First-principles data

Formula & Symmetry & Case & Method & Density of states within about 0.2 eV of the Fermi level [states/eV per atom] & Energy relative to the unstrained cell [meV/atom] & Uniaxial stress, positive in tension [GPa] \\
\hline
Ni3Sb & Pmmn, no. 59 & ε_[001] = +2%, uniaxial & DFT-PBE & 0.769 & 2.080 & 2.555 \\